Calculated properties

Compound & Symmetry & Case & Method & Remark & Result \\
\hline
an extra Ni atom in organosilicate glass (SiCOH) with CH2 as a quarter of its bridges & - & Fermi level at mid-gap & HSE06 on r²SCAN geometries & not checked against measurements; the glass is a bond-switching model & charge state with the lowest formation energy 1 e \\
silicon & Fd-3m & interstitial Ti in the core of the full 60° dislocation, Burgers vector 1/2⟨110⟩, line along ⟨110⟩, glide plane (111), core structure: glide set, with a 5/7 ring and its core atoms paired along the line, one defect per 15.4 Å of line & HSE06 on r²SCAN geometries & not checked against measurements & thermodynamically stable defect charge state at the core, midgap Fermi level 1 e; most stable charge state in the bulk with the Fermi level at mid-gap 1 e; +2/+1 charge-state transition energy in the bulk crystal, away from the dislocation, referenced to the bulk valence band edge 0.14 eV; +1/0 charge-state transition energy in the bulk crystal, away from the dislocation, referenced to the bulk valence band edge 1.07 eV \\